{"formula": "GeBi2S2Te2", "case": "sheet, +3.2% uniaxial strain in its plane, at right angles to a shortest lattice vector", "xc": "PET-OMat-S (machine-learned potential)", "lowest q = 0 optical phonon frequency ν_opt (minus sign if imaginary) [cm⁻¹]": 26.75}
{"formula": "Fe₂Co₂PtNi₇", "sg": "Pmm2", "xc": "PET-OMat-S (machine-learned potential)", "lowest q = 0 optical phonon frequency ν_opt (minus sign if imaginary) [cm⁻¹]": 93.13}
{"formula": "ordered Si₀.₁₂₅Ge₀.₈₇₅", "sg": "P4̄3m", "case": "-1% biaxial strain in the (110) plane", "xc": "Tersoff (force field)", "lowest q = 0 optical phonon frequency ν_opt (minus sign if imaginary) [cm⁻¹]": 156.4}
{"formula": "Fe5Co6Pt2Cu", "sg": "P4mm", "xc": "PET-OMat-S (machine-learned potential)", "lowest q = 0 optical phonon frequency ν_opt (minus sign if imaginary) [cm⁻¹]": 47.28}
{"formula": "ordered AlP₀.₅As₀.₂₅Sb₀.₂₅", "sg": "Pmm2", "case": "-2% biaxial strain in the (010) plane", "xc": "GGA-PBEsol", "lowest q = 0 optical phonon frequency ν_opt (minus sign if imaginary) [cm⁻¹]": 64.30}
{"formula": "LaScAl2O6", "sg": "I-42m", "xc": "CHGNet 0.3.0 (machine-learned potential)", "lowest q = 0 optical phonon frequency ν_opt (minus sign if imaginary) [cm⁻¹]": -216.1}
{"formula": "Co₂Cu₃Al₅", "sg": "P4/mmm", "xc": "SevenNet-l3i5 (machine-learned potential)", "lowest q = 0 optical phonon frequency ν_opt (minus sign if imaginary) [cm⁻¹]": 57.13}
{"formula": "PbCdTe₂", "sg": "Pmn2₁", "xc": "PET-MAD-S 1.6 (machine-learned potential)", "lowest q = 0 optical phonon frequency ν_opt (minus sign if imaginary) [cm⁻¹]": 27.63}
{"formula": "Pb₅C₄Ge", "sg": "R3m", "xc": "MACE-MPA-0 (machine-learned potential)", "lowest q = 0 optical phonon frequency ν_opt (minus sign if imaginary) [cm⁻¹]": 22.63}
{"formula": "hafnium(IV) oxide", "sg": "I4₁/amd", "case": "on the lattice of TiO2", "xc": "SevenNet-0 (machine-learned potential)", "lowest q = 0 optical phonon frequency ν_opt (minus sign if imaginary) [cm⁻¹]": -119.8}
{"formula": "rock-salt titanium(III) nitride", "sg": "Fm3̄m", "case": "+3% uniaxial strain along [001], other dimensions held", "xc": "GGA-PBE", "lowest q = 0 optical phonon frequency ν_opt (minus sign if imaginary) [cm⁻¹]": 417.1}
{"formula": "Ga₂NAs", "sg": "P4̄m2", "xc": "PET-OMat-S (machine-learned potential)", "lowest q = 0 optical phonon frequency ν_opt (minus sign if imaginary) [cm⁻¹]": 106.5}
{"formula": "BaMg₂P₂", "sg": "P3̄m1", "xc": "GGA-PBEsol", "lowest q = 0 optical phonon frequency ν_opt (minus sign if imaginary) [cm⁻¹]": 106.7, "average high-frequency dielectric constant": 8.603, "directionally averaged long-wavelength refractive index": 2.933}
{"formula": "aluminum orthoniobate", "sg": "Pnc2", "xc": "MACE-MPA-0 (machine-learned potential)", "lowest q = 0 optical phonon frequency ν_opt (minus sign if imaginary) [cm⁻¹]": 124.7}
{"formula": "InScAsCl", "sg": "R3m", "xc": "r2SCAN+rVV10", "lowest q = 0 optical phonon frequency ν_opt (minus sign if imaginary) [cm⁻¹]": 45.75}
{"formula": "Sc2GaAlN4", "sg": "C2/m", "xc": "GGA-PBE", "lowest q = 0 optical phonon frequency ν_opt (minus sign if imaginary) [cm⁻¹]": 137.3}
{"formula": "ScFe₅", "sg": "P6/mmm", "xc": "MACE-MPA-0 (machine-learned potential)", "lowest q = 0 optical phonon frequency ν_opt (minus sign if imaginary) [cm⁻¹]": 118.5}
{"formula": "bismuth sesquioxide", "sg": "Fd3̄m", "xc": "r2SCAN+D3(BJ)", "lowest q = 0 optical phonon frequency ν_opt (minus sign if imaginary) [cm⁻¹]": 36.38}
{"formula": "TaGeC₂", "sg": "P6₃mc", "case": "on the lattice of TaSiC2", "xc": "PET-MAD-S 1.6 (machine-learned potential)", "lowest q = 0 optical phonon frequency ν_opt (minus sign if imaginary) [cm⁻¹]": 66.70}
{"formula": "diantimony tritelluride", "case": "2D sheet, -1% biaxial strain in its plane", "xc": "PBE+D4", "lowest q = 0 optical phonon frequency ν_opt (minus sign if imaginary) [cm⁻¹]": 48.62}
{"formula": "CoAgSn₂", "sg": "Pmn2₁", "xc": "MACE-MPA-0 (machine-learned potential)", "lowest q = 0 optical phonon frequency ν_opt (minus sign if imaginary) [cm⁻¹]": 44.12}
{"formula": "rock-salt YAs", "sg": "Fm-3m", "case": "-2.25% uniaxial strain along [001]", "xc": "rSCAN", "lowest q = 0 optical phonon frequency ν_opt (minus sign if imaginary) [cm⁻¹]": 171.6}
{"formula": "CuPt-ordered InGaSb2", "sg": "R3m", "case": "at 4 GPa", "xc": "GGA-PBEsol", "lowest q = 0 optical phonon frequency ν_opt (minus sign if imaginary) [cm⁻¹]": 25.44}
{"formula": "LiPbSi", "sg": "P6₃/mmc", "case": "on the lattice of LiPbGe", "xc": "MACE-MPA-0 (machine-learned potential)", "lowest q = 0 optical phonon frequency ν_opt (minus sign if imaginary) [cm⁻¹]": 34.83}